Computed values

Within r²SCAN ΔSCF on r²SCAN+rVV10 geometries, a surface Hf atom (bonded to 5 O, and to S of the adsorbate; 1.6 Å below the adsorbate-free surface's top heavy atom) beside adsorbed atomic S on monoclinic HfO<sub>2</sub>(-111) hydroxylated to 2.3 bridged and 2.3 terminal OH groups/nm² (θ = 0.76 nm⁻²) (remark: its lab check passed, but had no case like this; a bond of the surface opens; less sure for a transition metal in a compound) is found to have a ΔBE(Hf 4f7/2) vs. the substrate peak of -0.02 eV, a Hf 4f7/2 core-level shift excluding final-state screening, relative to the same line of the substrate of -0.10 eV and a relaxation contribution to the Hf 4f7/2 chemical shift with respect to the substrate peak of 0.08 eV.